Calculated properties

formula, space group, system, method, remark, result, lab value
Ge2SiC, P3m1, "(11-20) surface, 3.6 Å film", PBE+D3(BJ), doubtful: it includes the strain energy of another functional's geometry, surface energy 0.74 J/m², -
ZrSiO4, F-43m, "(110) surface, 5.8 Å film", HSE06@PBE, -, electron affinity 3.63 eV, -
GeSi7, P-4m2, "neutral Ge-on-Si antisite (site 2 of 4), under -3% of biaxial strain in the (001) plane, 32-atom cell", PBE0@PBE, -, theoretical widest gap near the Fermi level 1.383 eV; theoretical gap between filled and empty levels 1.383 eV, -
antifluorite Li2S, Fm-3m, "(110) surface, 8.1 Å film", DFT-r2SCAN, doubtful, shortest distance between two atoms 2.375 Å, -
ordered Zr0.5Ti0.5H, "Pmmm, No. 47", "neutral C at an interstitial site, supercell size: 32 atoms, reference: pure elements", PET-OMAD-S (machine-learned potential), -, formation energy -0.61 eV, -
Co1 Ni1 Pt2, "I4/mmm, No. 139", -, DFT-PBEsol, -, volume 12.9 Å³ per atom, -
ε-FeSi-type nickel monosilicide, -, "(001) surface, thickness t = 8.9 Å", DFT-PBEsol, -, work function 4.78 eV, NiSi (Pnma): work function = 4.7 eV
Ga2 O5 Ti1, "C2/c, No. 15", "neutral Ga vacancy, supercell size: 32 atoms, reference: pure elements", DFT-PBE, -, formation energy 8.08 eV, -